Simulation summary

crystal & space group & system & functional & remark & E$_{form}$ [eV] \\
\hline
Ti2Pt9Ge & P4/mmm & neutral Pt vacancy (site 1 of 4), 24-atom cell, from the pure elements & HSE06 & doubtful: it includes the strain energy of another functional's geometry & 1.12 \\
monoclinic GaAl$_5$N$_4$P$_2$ & Cm & neutral vacant Al site (Va$_{\mathrm{Al}}$) (site 3 of 5), 24-atom simulation cell, with respect to the elemental phases & MACE-MPA-0 (machine-learned potential) & - & 3.84 \\